Computed values

[r2SCAN+U] rhombohedral NiCr3O6 in R3: largest atomic moment = 2.36 μB, size of the spin polarisation at Fermi level = 100 %